First-principles data

* Si, C_{i}–C_{Si} pair, charge -1, spin 1/2, about C2v symmetry, nucleus: Si with 4 Si at 2.35 to 2.36 Å, 9.24 Å from the atom with the most spin, mean of 4 alike: HSE06 spin density integrated over the atom's Voronoi cell 0.002 electrons
* 4H-SiC (space group P63mc), F on C's site next to interstitial F, 4H polytype, charge +1, spin 1/2, on the quasi-cubic site of C, about C1 symmetry, nucleus: F with 2 Si at 1.76 to 1.80 Å, part of the defect, 2.95 Å from the atom with the most spin: r²SCAN on HSE06 geometries (remark: probably depends on the cell's size) spin density integrated over the atom's Voronoi cell 0.030 electrons